According to DFT (r2SCAN), calcium cadmium oxide (Ca2CdO3) [P-3m1] has a shear modulus (Hill average) of 66.37 GPa, a Young's modulus (Hill average) of 169.4 GPa, an elastic constant C11 of 222.8 GPa, an elastic constant C12 of 82.26 GPa and an elastic constant C13 of 79.67 GPa. According to PET-OMAD-S (machine-learned potential), intermetallic Sc2RuAu [Pm-3m] has a shear modulus (Hill average) of 48.49 GPa, a Young's modulus (Hill average) of 129.1 GPa, a highest zone-centre vibration of the computed cell of 306.2 cm⁻¹, an energy relative to the Fm-3m order of -54.43 meV/atom, a Poisson's ratio (Hill average) of 0.331 and a longitudinal speed of sound in a polycrystal of 4.532 km/s. According to PET-MAD-S 1.6 (machine-learned potential), Cs2SnCl5Br [I4mm] (on the lattice of Cs2GeCl5Br) has a shear modulus (Hill average) of 7.30 GPa, a Young's modulus (Hill average) of 18.78 GPa, an elastic constant C11 of 25.21 GPa, an elastic constant C12 of 5.97 GPa, an elastic constant C13 of 12.26 GPa and an elastic constant C33 of 20.62 GPa. According to PET-MAD-S 1.6 (machine-learned potential), indium yttrium sulfide (InYS2) [Cmme] has a shear modulus (Hill average) of 25.91 GPa, a Young's modulus (Hill average) of 65.78 GPa, a Poisson's ratio (Hill average) of 0.269, a longitudinal speed of sound in a polycrystal of 4.111 km/s, a transverse speed of sound in a polycrystal of 2.310 km/s and an elastic Debye temperature of 269.5 K. According to MACE-MPA-0 (machine-learned potential), intermetallic NbWMo2 [Fm-3m] has a shear modulus (Hill average) of 122.5 GPa, a Young's modulus (Hill average) of 325.6 GPa, an elastic constant C11 of 570.5 GPa, an elastic constant C12 of 190.7 GPa, an elastic constant C44 of 90.65 GPa and a Poisson's ratio (Hill average) of 0.329. According to MACE-MPA-0 (machine-learned potential), intermetallic Mg3Pt2In2 [R-3m] has a shear modulus (Hill average) of 12.93 GPa, a Young's modulus (Hill average) of 36.68 GPa, an elastic constant C11 of 124.2 GPa, an elastic constant C12 of 108.9 GPa, an elastic constant C13 of 28.97 GPa and an elastic constant C33 of 113.7 GPa. At the SevenNet-l3i5 (machine-learned potential) level, scandium indium sulfide (ScInS2) [R3m] shows a shear modulus (Hill average) of 17.48 GPa, a Young's modulus (Hill average) of 46.37 GPa, an elastic constant C11 of 77.48 GPa, an elastic constant C12 of 26.25 GPa, an elastic constant C13 of 26.73 GPa and an elastic constant C33 of 87.32 GPa. At the PET-MAD-S 1.6 (machine-learned potential) level, Te [Pm-3m] shows a shear modulus (Hill average) of 8.96 GPa, a Young's modulus (Hill average) of 25.29 GPa and a Poisson's ratio (Hill average) of 0.412. When Te (A8, P3121) is measured, the shear modulus is 16.7 GPa. When Te (P3121) is measured, the Young's modulus is 41 GPa. When Te (hexagonal, P3121) is measured, the Poisson's ratio is 0.33. At the PET-OMat-S (machine-learned potential) level, TiTa2NiSi4 [Pmm2] shows a shear modulus (Hill average) of 55.97 GPa, a Young's modulus (Hill average) of 150.3 GPa, a Poisson's ratio (Hill average) of 0.343, a longitudinal speed of sound in a polycrystal of 5.361 km/s, a transverse speed of sound in a polycrystal of 2.621 km/s and an elastic Debye temperature of 357.0 K. At the PET-OMAD-S (machine-learned potential) level, HfWSi2C4 [P3m1] (ordering with P3m1 symmetry, 30% of pairs unlike) shows a shear modulus (Hill average) of 67.15 GPa, a Young's modulus (Hill average) of 180.8 GPa, an elastic constant C11 of 326.1 GPa, an elastic constant C12 of 119.4 GPa, an elastic constant C13 of 127.4 GPa and an elastic constant C33 of 370.0 GPa. According to PET-OMAD-S (machine-learned potential), In3AlP2Sb2 [P3m1] has a shear modulus (Hill average) of 20.71 GPa, a Young's modulus (Hill average) of 54.93 GPa, an elastic constant C11 of 76.50 GPa, an elastic constant C12 of 40.17 GPa, an elastic constant C13 of 34.10 GPa and an elastic constant C33 of 106.6 GPa. At the PET-MAD-S 1.6+D3(BJ) (machine-learned potential) level, TeAsCl [P3m1] shows a shear modulus (Hill average) of 17.76 GPa, a Young's modulus (Hill average) of 43.94 GPa, an elastic constant C11 of 69.71 GPa, an elastic constant C12 of 17.47 GPa, an elastic constant C13 of 14.79 GPa and an elastic constant C33 of 33.21 GPa. According to PET-OMat-S (machine-learned potential), scandium selenide (ScSe) [P63/mmc] (cell parameters taken from ScTe) has a shear modulus (Hill average) of 23.73 GPa, a Young's modulus (Hill average) of 56.23 GPa, an elastic constant C11 of 54.37 GPa, an elastic constant C12 of 6.59 GPa, an elastic constant C13 of 20.59 GPa and an elastic constant C33 of 71.06 GPa. According to PET-MAD-S 1.6 (machine-learned potential), Ti3Te [Pm-3n] has a shear modulus (Hill average) of 55.07 GPa, a Young's modulus (Hill average) of 143.2 GPa, an elastic constant C11 of 220.0 GPa, an elastic constant C12 of 68.68 GPa, an elastic constant C44 of 44.43 GPa and a Poisson's ratio (Hill average) of 0.300. According to PET-OMAD-S (machine-learned potential), Al2Se3S2 [Cm] has a shear modulus (Hill average) of 27.42 GPa, a Young's modulus (Hill average) of 63.06 GPa, a Poisson's ratio (Hill average) of 0.150, a longitudinal speed of sound in a polycrystal of 4.186 km/s, a transverse speed of sound in a polycrystal of 2.686 km/s and an elastic Debye temperature of 312.7 K. According to DFT-PBEsol, indium thallium chloride (InTlCl6) [R-3] has a shear modulus (Hill average) of 14.55 GPa, a Young's modulus (Hill average) of 36.56 GPa, an elastic constant C11 of 39.20 GPa, an elastic constant C12 of 11.08 GPa and an elastic constant C13 of 19.72 GPa. According to PET-MAD-S 1.6 (machine-learned potential), Mg4SSe2Te [I-42m] has a shear modulus (Hill average) of 17.55 GPa, a Young's modulus (Hill average) of 46.79 GPa, an elastic constant C11 of 60.42 GPa, an elastic constant C12 of 39.66 GPa, an elastic constant C13 of 40.07 GPa and an elastic constant C33 of 59.50 GPa. According to SevenNet-l3i5+D3(BJ) (machine-learned potential), AlSiO3 [P-31m] has a shear modulus (Hill average) of 69.96 GPa, a Young's modulus (Hill average) of 174.7 GPa, an elastic constant C11 of 337.1 GPa, an elastic constant C12 of 97.12 GPa, an elastic constant C13 of 43.96 GPa and an elastic constant C33 of 128.9 GPa. At the SevenNet-l3i5 (machine-learned potential) level, intermetallic MnRu5Sn6 [C2/m] shows a shear modulus (Hill average) of 35.90 GPa, a Young's modulus (Hill average) of 98.26 GPa, a Poisson's ratio (Hill average) of 0.369, a longitudinal speed of sound in a polycrystal of 4.401 km/s, a transverse speed of sound in a polycrystal of 2.008 km/s and an elastic Debye temperature of 249.2 K. At the PET-MAD-S 1.6 (machine-learned potential) level, TlSbF6 [R-3m] (initial space group C2/m) shows a shear modulus (Hill average) of 9.06 GPa, a Young's modulus (Hill average) of 23.57 GPa, an elastic constant C11 of 40.52 GPa, an elastic constant C12 of 16.77 GPa, an elastic constant C13 of 7.57 GPa and an elastic constant C33 of 35.29 GPa. According to MACE-MPA-0+D3(BJ) (machine-learned potential), Zn4SSe2Te [P-4m2] has a shear modulus (Hill average) of 22.07 GPa, a Young's modulus (Hill average) of 59.01 GPa, an elastic constant C11 of 98.98 GPa, an elastic constant C12 of 29.82 GPa, an elastic constant C13 of 52.90 GPa and an elastic constant C33 of 74.81 GPa. At the PET-OMAD-S (machine-learned potential) level, Pb2Te3 [C2/c] shows a shear modulus (Hill average) of 14.43 GPa, a Young's modulus (Hill average) of 37.36 GPa, a Poisson's ratio (Hill average) of 0.294, a longitudinal speed of sound in a polycrystal of 2.481 km/s, a transverse speed of sound in a polycrystal of 1.339 km/s and an elastic Debye temperature of 138.9 K. At the MACE-MPA-0 (machine-learned potential) level, intermetallic ZrPd5Ga [P4/mmm] shows a shear modulus (Hill average) of 54.82 GPa, a Young's modulus (Hill average) of 146.2 GPa, an elastic constant C11 of 211.7 GPa, an elastic constant C12 of 127.2 GPa, an elastic constant C13 of 114.2 GPa and an elastic constant C33 of 189.7 GPa. According to MACE-MPA-0 (machine-learned potential), intermetallic YNbNi2Sn2 [R3m] has a shear modulus (Hill average) of 60.34 GPa, a Young's modulus (Hill average) of 154.4 GPa, an elastic constant C11 of 200.0 GPa, an elastic constant C12 of 75.41 GPa, an elastic constant C13 of 78.88 GPa and an elastic constant C33 of 185.4 GPa. According to PET-OMat-S (machine-learned potential), intermetallic Mn5Fe4Ni [P4/mmm] has a shear modulus (Hill average) of 74.20 GPa, a Young's modulus (Hill average) of 194.0 GPa, an elastic constant C11 of 221.6 GPa, an elastic constant C12 of 146.5 GPa, an elastic constant C13 of 139.7 GPa and an elastic constant C33 of 212.8 GPa. According to MACE-MPA-0 (machine-learned potential), MnCu5P [P4/mmm] has a shear modulus (Hill average) of 43.89 GPa, a Young's modulus (Hill average) of 117.8 GPa, an elastic constant C11 of 164.3 GPa, an elastic constant C12 of 95.26 GPa, an elastic constant C13 of 108.5 GPa and an elastic constant C33 of 161.8 GPa. At the MACE-MPA-0 (machine-learned potential) level, intermetallic Ca2Ag2Ni7Au [Pm] shows a shear modulus (Hill average) of 48.08 GPa, a Young's modulus (Hill average) of 124.4 GPa, a Poisson's ratio (Hill average) of 0.294, a longitudinal speed of sound in a polycrystal of 4.458 km/s, a transverse speed of sound in a polycrystal of 2.408 km/s and an elastic Debye temperature of 323.9 K. According to PET-OMat-S (machine-learned potential), intermetallic Pt2ZnPb2 [P-3m1] has a shear modulus (Hill average) of 15.09 GPa, a Young's modulus (Hill average) of 41.19 GPa, an elastic constant C11 of 108.8 GPa, an elastic constant C12 of 60.06 GPa, an elastic constant C13 of 40.23 GPa and an elastic constant C33 of 41.54 GPa. According to DFT-PBEsol, Mg4SSeTe2 [P-4m2] has a shear modulus (Hill average) of 13.53 GPa, a Young's modulus (Hill average) of 36.77 GPa, an elastic constant C11 of 67.63 GPa, an elastic constant C12 of 27.16 GPa and an elastic constant C13 of 38.24 GPa. At the PET-OMat-S (machine-learned potential) level, Hf2B3 [Cmcm] shows a shear modulus (Hill average) of 199.8 GPa, a Young's modulus (Hill average) of 458.9 GPa, a Poisson's ratio (Hill average) of 0.148, a longitudinal speed of sound in a polycrystal of 6.454 km/s, a transverse speed of sound in a polycrystal of 4.147 km/s and an elastic Debye temperature of 607.3 K. According to MACE-MPA-0 (machine-learned potential), TiGe3 [Cmcm] has a shear modulus (Hill average) of 65.00 GPa, a Young's modulus (Hill average) of 161.9 GPa, a Poisson's ratio (Hill average) of 0.245, a longitudinal speed of sound in a polycrystal of 5.410 km/s, a transverse speed of sound in a polycrystal of 3.143 km/s and an elastic Debye temperature of 405.7 K. According to SevenNet-0 (machine-learned potential), Ga4Al3P3Sb4 [R3m] has a shear modulus (Hill average) of 16.82 GPa, a Young's modulus (Hill average) of 45.12 GPa, an elastic constant C11 of 71.69 GPa, an elastic constant C12 of 34.02 GPa, an elastic constant C13 of 31.50 GPa and an elastic constant C33 of 91.35 GPa.